{"formula": "CaMg7Se8", "sg": "F-43m, no. 216", "xc": "PBEsol+D3(BJ)", "formation energy referenced to the F-43m phases of MgSe and CaSe [meV atom⁻¹]": 16.67}